First-principles data

tetragonal ordered MgSe0.5Te0.5 (space group P4/mmm); MN12-L; mean electron mass: 0.30 electron masses
triclinic In6AsP3Sb2 (space group P1); LMBJ; mean electron mass: 0.06 electron masses
monoclinic KAgB2O4 (space group Cm); LDA; mean electron mass: 0.79 electron masses
Cs6OSe2 (space group P-3m1); PBEsol; mean electron mass: 0.31 electron masses